Task: estimate the HSE06 ΔSCF on r²SCAN+rVV10 geometries result for a surface As atom (bonded to 3 Ga, and to Hf of the adsorbate; 0.2 Å below the adsorbate-free surface's top heavy atom; one of 2 alike) beside intact adsorbed HfCl4 on bare GaAs(110) (coverage 0.74 per nm²) (remark: its lab check passed, but had no case like this).
Answer: core-level As 3d5/2 binding-energy shift (relative to the substrate's own line) -0.10 eV

Task: estimate the PBEsol ΔSCF on r²SCAN+rVV10 geometries result for an As atom (in AsH2; bonded to 2 H, and to 2 Ta of the surface) of reacted AsH3 (split into AsH2 (on Ta) and H (on Ta)) on clean c-TaN(100) with a distorted structure (adsorbed at an areal density of 0.65/nm²) (remark: not checked against measurements; the thin slab distorts; the surface is metastable, as it has a lower form; the slab is probably too thin, so it may be 0.4 eV off; other products may be lower).
Answer: core-level As 3d5/2 binding-energy shift (relative to As bonded to 3 H in gaseous AsH3, after adding the adsorbate-free surface's work function) -3.61 eV

Q: What does RPBE ΔSCF on r²SCAN+rVV10 geometries give for an As atom (bonded to 3 H, and to Ni of the surface) of intact adsorbed AsH3 on bare NiAl(110) (coverage 1.08 per nm²) (remark: not checked against measurements; at best metastable, as a reacted form is lower)?
A: The core-level As 3d5/2 binding-energy shift (relative to As bonded to 3 H in gaseous AsH3, after adding the adsorbate-free surface's work function) is -1.70 eV.

Task: estimate the PBEsol ΔSCF on r²SCAN+rVV10 geometries result for an As atom (in AsH; bonded to H, and to 2 Ru and Al of the surface) of reacted AsH3 (split into AsH (on Al and Ru) and 2 × H (on Ru)) on clean RuAl(110) (adsorbed at an areal density of 1.00/nm²) (remark: not checked against measurements; other products may be lower).
Answer: core-level As 3d5/2 binding-energy shift (relative to As bonded to 3 H in gaseous AsH3, after adding the adsorbate-free surface's work function) -3.49 eV

Q: What does r²SCAN ΔSCF on r²SCAN+rVV10 geometries give for an As atom (bonded to 3 Ru of the surface) of reacted AsH3 (split into As (on Ru) and 3 × H (on Ru)) on O(2×2)/Ru(0001) surface with hcp-site O at 1/4 ML coverage (adsorbed at an areal density of 0.99/nm²) (remark: not checked against measurements; other products may be lower)?
A: The core-level As 3d5/2 binding-energy shift (relative to As bonded to 3 H in gaseous AsH3, after adding the adsorbate-free surface's work function) is -3.45 eV, the initial-state part of the As 3d5/2 shift (relative to As bonded to 3 H in gaseous AsH3, after adding the adsorbate-free surface's work function) is 0.90 eV and the final-state (screening) part of the As 3d5/2 shift (relative to As bonded to 3 H in gaseous AsH3, after adding the adsorbate-free surface's work function) is -4.35 eV.

Task: estimate the HSE06 ΔSCF on r²SCAN+rVV10 geometries result for an As atom (in AsH2; bonded to 2 H, and to Si of the surface) of reacted AsH3 (split into AsH2 (on Si) and H (on Si)) on clean Si(100)-p(2×2) surface with asymmetric dimers (adsorbed at an areal density of 0.85/nm²) (remark: not checked against measurements; other products may be lower).
Answer: core-level As 3d5/2 binding-energy shift (relative to As bonded to 3 H in gaseous AsH3) -2.53 eV

Task: estimate the RPBE ΔSCF on r²SCAN+rVV10 geometries result for an As atom (bonded to 3 Co of the surface) of reacted AsH3 (split into As (on Co) and 3 × H (on Co)) on bare Co(0001) (coverage 1.19 per nm²) (remark: not checked against measurements; other products may be lower).
Answer: core-level As 3d5/2 binding-energy shift (relative to As bonded to 3 H in gaseous AsH3, after adding the adsorbate-free surface's work function) -3.89 eV

Q: What does r²SCAN ΔSCF on r²SCAN+rVV10 geometries give for an As atom (bonded to 3 H, and to Mo of the surface) of intact adsorbed AsH3 on Mo(110)-(2×1)-O (θ = 1/2, 3-fold hollow sites) (adsorbed at an areal density of 0.89/nm²) (remark: not checked against measurements; at best metastable, as a reacted form is lower)?
A: The core-level As 3d5/2 binding-energy shift (relative to As bonded to 3 H in gaseous AsH3, after adding the adsorbate-free surface's work function) is -1.23 eV, the initial-state part of the As 3d5/2 shift (relative to As bonded to 3 H in gaseous AsH3, after adding the adsorbate-free surface's work function) is 1.87 eV and the final-state (screening) part of the As 3d5/2 shift (relative to As bonded to 3 H in gaseous AsH3, after adding the adsorbate-free surface's work function) is -3.10 eV.